DFT results

Formula, System, Method, Remark, Hirshfeld moment of Re [μB], Net spin moment [μB]
one Re atom on free-standing graphene with a four-atom hole (one C and its three neighbours), where it lands, r²SCAN+rVV10, the spin state depends on the k-mesh, 2.16, 1